Calculated properties

| Compound | Case | Functional | Remark | Result |
|---|---|---|---|---|
| monoclinic HfO2(001) hydroxylated to 7.6 bridging OH/nm² | reaction O-AlEt2* + H2O → O-AlEt(OH)* + C2H6 (co-reactant's ligand exchange; following O-H* + AlEt3 → O-AlEt2* + C2H6; the grafted Al is bonded to two O of the surface), slab area 1.06 nm² per cell | r2SCAN+rVV10 | not checked against measurements | adsorption energy before reaction (negative if bound) -1.05 eV; reaction energy (from the separated reactants to the separated products) -2.33 eV; reaction energy (from the separated reactants to the adsorbed products, before desorption) -2.71 eV; desorption energy of the gaseous product 0.38 eV |
| a-SiO2 functionalized with OH at 4.1 groups/nm² | C atom (in C7H6O; bonded to H and 2 C; one of 5 alike) of reacted benzaldehyde (inserted into a surface Si-O bond), adsorption density 0.69 nm⁻² | HSE06 ΔSCF on r2SCAN+rVV10 geometries | not checked against measurements; one small patch, and a learned potential made the glass; the surface is metastable, as it has a lower form; other products may be lower | core-level C 1s binding-energy shift (relative to C bonded to H and 2 C in gaseous benzaldehyde, a mean over 5 such atoms) -0.55 eV |